[DFT (PBEsol)] LiSr2AuO4 [P4/mmm], -2% biaxial strain in the (001) plane: volume per atom = 13 Å³/atom
[DFT (PBEsol)] Sc2V2O7 [C2/m], no spin: relative energy vs. FM start = 211.6 meV per V atom
[hybrid DFT (HSE06)] AgCuHgGeTe4 [I-4], -0.8% uniaxial strain along [110]: theoretical minimum vertical band gap = 0.231 eV
[r²SCAN+D3(BJ)] SeO2Cl2 [Fdd2]: ρ = 2.695 g/cm^3, mean nearest-neighbour distance = 1.823 Å, unit-cell edge length a = 10.19 Å, b-axis lattice constant = 14.56 Å, unit-cell parameter c = 6.042 Å, ⟨d⟩ from the Se site to its 2 NNs = 1.604 Å
[DFT (PBEsol)] Rb2PbSb2 [Ibam] (remark: without LO-TO splitting): ω_max(Γ) = 149 1/cm
[r²SCAN-L] LiAgCu4Ga2S8 [Amm2]: N(E) within ~0.4 eV of EF = 0.672 states/eV per atom
[Stillinger-Weber (force field)] HgCd3S3Te [R3m]: bulk modulus K = 56 GPa
[DFT (r2SCAN)] Pb2SnS3 [Immm]: E_f = -0.6 eV/atom
[PBEsol+SOC] VNi5Cu2 [I4/mmm]: N(E) within ~0.2 eV of EF = 0.713 states/eV per atom
[MACE-MPA-0 (machine-learned potential)] Sr2B2O5 [Immm]: E_f = -2.9 eV/atom
[DFT (r2SCAN)] HfSnO4 [Pmn2_1], +3% [001] uniaxial strain, lateral dimensions fixed: theoretical energy band gap = 2.8 eV
[LAK] G-phase MnAl12, under biaxial strain of +1.5% in the (001) plane, other dimensions fixed: N(E) within ~0.4 eV of EF = 0.271 states/eV per atom
[HSE12s+SOC] Hf5Hg4Al [P4/mmm]: theoretical energy band gap = 0.0 eV
[DFT (r2SCAN)] Ta2NbGe3C6 [P3m1]: E_f = 0.2 eV/atom
[r²SCAN+D3(BJ)] WMo2TiSe8 [P3m1]: volume per atom = 21 Å³/atom
[SevenNet-l3i5 (machine-learned potential)] BaAsF [Cmcm] (remark: doubtful: it relaxed to a cell whose proportions differ from the given one's by over 8%; without LO-TO splitting): ω_max(Γ) = 228 1/cm